Calculated properties

According to DFT-PBEsol, Pb substituting for Au at the Σ7 (321)[-111] symmetric tilt grain boundary in fcc Au (boundary area 0.32 nm² per lead atom, laterally clamped tension normal to the boundary at 0 K, bicrystal with 44 sites, least width 5.1 Å, boundary spacing 12 Å, clean bicrystal length as gauge length, tension counted positive) (remark: a rearranged structure's, as it has already given way in part) has a σnn(ε = 27%) of 9.7 GPa and a σnn(ε = 30%) of 7.5 GPa. At the HSE06 on r2SCAN geometries level, a Ga atom (bonded to 4 O at 1.81 to 1.88 Å) in In-Ga-O in the amorphous phase (In:Ga at. ratio 1:2) (quenched sample no. 6, free of defects) (remark: such values missed their lab check; a learned potential made the glass) shows a ⁷¹Ga NMR quadrupolar coupling parameter C_Q of 25.8 MHz. At the r2SCAN+rVV10 level, Ta(NMe2)5 adsorbed on GaN(0001), with OH on three in four of the top Ga atoms and H2O on the rest (adsorbed without dissociation, 0.95/nm²) (remark: the slab has an unscreened polarization field; the surface is metastable, as it has a lower form) shows a surface deformation energy of 0.01 eV, an E_def(adsorbate) of 0.07 eV, an E_int between the deformed adsorbate and surface of -0.85 eV and a non-local van der Waals contribution to the adsorption energy of -0.67 eV. According to r2SCAN on HSE06 geometries, F on O's site next to Sc on Hf's site in monoclinic HfO2 [P21/c] (charge -1, spin 1/2, on the O site with 3 Hf at a mean 2.08 Å, about C1 symmetry, nucleus: Sc with 6 O at 2.05 to 2.31 Å and 1 F at 2.19 Å, part of the defect, 4.21 Å from the atom with the most spin) (remark: not checked against measurements) has a ⁴⁵Sc quadrupolar coupling constant CQ of -19.0 MHz. At the B3LYP-D4/C-PCM level, the first transition state in the aqueous cleavage of the Si-N bond of Si(SiH3)3-NHSiH3 (a cluster model of silicon-rich nitride) by water (3 further explicit waters, in pure water, associative path; at this point: Si-O forms and 2 H transfers) shows a Si–N(leaving group) distance of 1.794 Å, a magnitude of the unstable-mode frequency of 676 cm-1, an internuclear distance of the nascent Si–O bond of 1.877 Å and a ∠(forming bond, bond to LG) of 85 °. According to RPBE on r2SCAN geometries, vacancy-mediated migration of lanthanum in Re [P6₃/mmc, hexagonal] (replacing rhenium, with a rhenium-site vacancy as its partner) (remark: the same calculation in r2SCAN missed its lab check on differences between solutes; may not be converged with the cell's size) has an activation energy of diffusion with equilibrium vacancies of 3.71 eV and a Q at fixed vacancy concentration of 0.58 eV. At the rev-vdW-DF2 level, inward diffusion of S at the Ru(10-10) surface (1.4 S atoms/nm², from its most stable site on the surface to that 2.15 to 4.3 Å deep) (remark: not checked against measurements; the saddle leads to a state with a displaced host atom) shows an overall energy barrier without zero-point correction of 6.61 eV. According to transition-state theory with Eckart tunneling on r2SCAN-D4//ωB97X-D3(BJ), the protolytic elimination of CH₄ from Sn(CH₃)₂(NH₂)₂ + NH₃ to form Sn(CH₃)(NH₂)₃ in the gas phase (remark: the same calculation in ωB97M-V missed its lab check on rates) has a log₁₀[k∞(100 °C)/(cm³ molec⁻¹ s⁻¹)] of -32.8, a log₁₀[k∞(200 °C)/(cm³ molec⁻¹ s⁻¹)] of -28.9, a log₁₀[k∞(300 °C)/(cm³ molec⁻¹ s⁻¹)] of -26.1 and a log₁₀[k∞(400 °C)/(cm³ molec⁻¹ s⁻¹)] of -24.2. At the level of a mean-field microkinetic model on RPBE//rev-vdW-DF2 (worse than guessing on published processes), Mo₅Si₃ thermal ALD with alternating Mo(C₆H₆)₂ and SiH₂Cl₂ pulses, Mo(C₆H₆)₂ first, on Si-terminated Mo₅Si₃(110) (doses: 10 Pa for 2 s then 100 Pa for 10 s, with 5 s purges) (remark: this model missed its lab check; the model has no sink for the precursor's carbon, so any that stays limits growth; some by-products' volatility is assumed; no growth of Mo5Si3; that may be false, as this functional puts deposition too far uphill) shows a net per-cycle Mo growth at 100 °C of 0.00 atoms/nm², a net per-cycle Si growth at 100 °C of 0.00 atoms/nm², a net per-cycle Mo growth at 200 °C of 0.00 atoms/nm², a net per-cycle Si growth at 200 °C of 0.00 atoms/nm², a net per-cycle Mo growth at 300 °C of 0.00 atoms/nm² and a net per-cycle Si growth at 300 °C of 0.045 atoms/nm². At the HSE06 on r2SCAN geometries level, an O atom (bonded to 4 Zn; 3.16 Å from the defect) at an O vacancy (charge 0; the missing O was bonded to 5 Zn; nearest metals Zn at 1.9 Å, Zn at 2.0 Å, Zn at 2.1 Å, Zn at 2.4 Å and Zn at 2.6 Å) in Ga-Zn-O in the amorphous phase (Ga:Zn at. ratio 1:5) (remark: such values missed their lab check; a learned potential made the glass) shows a C_Q (e²qQ/h) of ¹⁷O of -2.98 MHz. According to r2SCAN on r2SCAN+rVV10 geometries, a C atom (in C6H19N3OTa; bonded to 3 H and N; one of 6 alike) of the adsorbed product of the step O-Ta(NMe2)4* + H2O → O-Ta(NMe2)3(OH)* + HNMe2 (earlier: Ta(NMe2)5 binds at O-H and loses NMe2 as HNMe2) on La₂O₃(0001) (hexagonal, hydroxylated, 10.0 OH/nm²) (adsorbate coverage of 0.83 per nm²) (remark: one of several forms of this termination; the surface is metastable, as it has a lower form; the product may have lower forms) has a ground-state Bader charge of C of 0.38 e and a max–min spread in initial-state C 1s chemical shifts among like atoms of 0.50 eV. According to r2SCAN+rVV10//rev-vdW-DF2, SiH₂Cl₂* → SiHCl₂* + H* on Co/Si-terminated CoSi(100) with 1.9 EtCp/nm² preadsorbed (simulation cell of 1.56 nm² in the surface plane) (remark: the same calculation in rev-vdW-DF2 missed its lab check on clean surfaces' barriers; it may split as it lands; the slab's lower magnetic state isn't used) has a reaction barrier measured from the adsorbed reactant of 0.27 eV.